DFT results

Na3Sr3Sb2Bi(10-10) surface (P-62m, hexagonal), 14.2 Å film | PET-OMat-S (machine-learned potential) | specific surface energy 0.5 J m-2
C54 RuAl2, Hf_Al, 1 in 16 | r²SCAN | substitutional energy 1.6 eV
CoAl2 (P4/mmm), neutral Al interstitial, 24-atom cell, Al-rich | MACE-MPA-0 (machine-learned potential) (remark: doubtful) | E_f 0.6 eV
Sc4TiSb5, (001) film, about 14 Å thick ({100} on the underlying cubic axes) | WC | work function Φ 4.1 eV
rock salt MgSe (Fm-3m, cubic), Ni_Mg, 1 in 27 | r²SCAN+rVV10 | substitutional energy 2.8 eV
Ga2SiS (I-42d) | vdW-DF2 | directional harmonic mean hole mass ⟨1/mh*⟩⁻¹ 0.147 m_e | polycrystalline shear modulus in the Voigt-Reuss-Hill approximation 30.29 GPa | E_VRH 75.01 GPa | elastic stiffness coefficient c11 75.20 GPa | elastic stiffness coefficient c12 35.79 GPa | elastic stiffness coefficient c13 31.78 GPa
Ta5GaSi2 (I4/mcm) | optB88-vdW | density of states within about 0.4 eV of the Fermi energy 0.290 states/eV per atom
LaRh2B2N(100) surface (I4/mmm, tetragonal), 7.7 Å film | GGA-PBEsol | work function Φ 3.9 eV
CuZnTe2 (P3m1), (11-20) surface, 8.3 Å film | PBEsol+D3(BJ) | work function Φ 5.3 eV
Sr2N2Cl (C2/c), (010) surface, 4.1 Å film | r²SCAN+SOC (remark: doubtful: it includes the strain energy of another functional's geometry) | specific surface energy 0.7 J m-2
ZrRhAs (F-43m, cubic), neutral As_Rh, 24-atom cell | HSE06 | calculated maximum bandgap in the neighbourhood of the Fermi energy 0.654 eV | calculated energy of the lowest unoccupied state relative to the highest occupied state 0.654 eV
WPt3(0001) surface (P63/mmc, hexagonal), 9.2 Å film | r²SCAN | mean nearest-neighbor separation 2.686 Å | film thickness measured between the outermost atomic centers 6.929 Å | minimum interatomic distance 2.670 Å